Al5CuS8 thiospinel(110) surface; the study of adsorption in HSE06 (starting from r²SCAN+rVV10's structures); energy of adsorption of CO from the Heyd–Scuseria–Ernzerhof (HSE06) functional -0.74 eV